## BiGa2Sb3Te9, sheet
revTPSS results
remark: doubtful
valence band maximum below the vacuum level: 5.03 eV

## In2SeS, sheet, +1.2% biaxial strain in its plane
DFT (PBEsol) results
remark: doubtful
valence band maximum below the vacuum level: 6.23 eV

## MoSSe, sheet
HSE06@PBE results
remark: doubtful
valence band maximum below the vacuum level: 5.39 eV

## Sn2Hf2TeS3Se4, sheet, +2% biaxial strain in its plane
DFT (r2SCAN) results
valence band maximum below the vacuum level: 6.31 eV

## CrPS4, sheet
DFT (PBEsol) results
valence band maximum below the vacuum level: 5.65 eV

## molybdenum disulfide (MoS2), sheet, +3.6% biaxial strain in its plane
DFT (PBE) results
valence band maximum below the vacuum level: 5.71 eV

## ZrNBr, sheet, +1% biaxial strain in its plane
TPSS results
valence band maximum below the vacuum level: 6.34 eV

## gallium nitride (GaN), sheet
DFT (r2SCAN) results
valence band maximum below the vacuum level: 5.54 eV